First-principles data

When W at the Σ9 (221)[1-10] symmetric tilt grain boundary in fcc Cu (substituting on the most compressed Cu site, one solute atom per 0.77 nm²) is calculated with r²SCAN (remark: this method missed its lab check), the impurity segregation energy with respect to the substitutional position in bulk Cu (negative = attractive) is -0.11 eV.